DFT results

| Crystal | Symmetry | Case | Functional | Remark | Result |
|---|---|---|---|---|---|
| BaSr2Ti3O9 | P4/mmm, No. 123 | +1% biaxial strain in the (100) plane | DFT (r2SCAN) | - | theoretical direct gap Eg,dir 2.476 eV |
| RuFeZn4 | Pmmm, No. 47 | - | DFT-PBEsol | - | total magnetic moment per atom 0.33 μB/atom |
| CsBrI6 | R-3m, No. 166 | - | HLE16 | doubtful | absorption index k at 589 nm 0.606 |
| BaV5O8 | P4/m, No. 83 | - | DFT (r2SCAN) | doubtful | formation energy per atom -2.62 eV atom⁻¹ |
| FePt2Co6 | C2/m | - | hybrid DFT (HSE06) | doubtful: it includes the strain energy of another functional's geometry | formation energy per atom -0.22 eV atom⁻¹ |
| Ta5Ag | C2/m, No. 12 | - | EAM (force field) | doubtful: it relaxed to a cell whose proportions differ from the given one's by over 8% | volume 18.2 A^3/atom |
| EuAuBi | P63/mmc, No. 194 | on the lattice of EuCuBi | PBEsol+SOC | - | max. atomic spin moment ms 6.543 μB; maximum magnitude of the site-projected orbital moment 0.301 μB |
| Sr2CaIn2As4 | C2/m | - | DFT (r2SCAN) | - | conduction-band effective mass 0.26 m0 |